First-principles data

* AlAs, neutral aluminum vacancy defect (VAl), 32-atom host supercell: PBE+D3(BJ) (remark: doubtful: the moment doesn't fit the electron count, so bands are partly filled on this k-mesh) cell spin magnetic moment 1.881 Bohr magnetons, highest spin moment of any atom 0.327 Bohr magnetons
* In2GaAl2P5 (R3m), (11-20) surface, 8.0 Å film: DFT-PBE electron affinity 4.05 eV